compound  space group  system  method  remark  result
nickel monophosphide (NiP)  Pbca  -  DFT-r2SCAN  -  compression modulus 163 GPa
LiLa4AuO8  Cmmm  -  DFT-r2SCAN  -  magnetic moment 0.00 Bohr magnetons per atom
Cs2ZnTe2  Ibam  -  DFT-r2SCAN  -  shear modulus 6 GPa; E 16 GPa
SrCa4O5  R-3m  -  DFT-HSE06  -  calculated Eg^dir 5.40 eV
Fe7Ni  Im-3m  (110) surface  DFT-r2SCAN  -  adsorption energy E_ads of O at the r2SCAN level -1.202 eV
Ag3NSeO3  R3c  -  DFT-HSE06  -  calculated Eg^dir 2.01 eV; calculated Eg (with SOC) 1.84 eV
Ge4Se3S  P-1  V(Ge)⁰  r²SCAN+rVV10  -  change in total cell magnetization due to one vacancy 0.00 μB
Hf2CuSi4(131) surface  Cmcm  -  DFT-r2SCAN  -  specific surface energy 1.90 J/m^2
Zr15TcO32  P1  -  DFT-HSE06  -  calculated Eg 3.66 eV
BaYCl5  C2/c  (111) surface  DFT-r2SCAN  -  specific surface energy 0.21 J/m^2
tetraarsenic tetraselenide (As4Se4)  P2_1/c  -  a search for surface states (r²SCAN)  may differ on a face or cut of like energy  calculated extent of unoccupied surface states into the band gap 0.00 eV; calculated energy by which filled surface states extend into the bandgap 0.00 eV; calculated portion of the bandgap spanned by surface states 0.00 eV
Fe3Co5(112) surface  Cmmm  -  DFT-r2SCAN  -  E_vac − EF 4.36 eV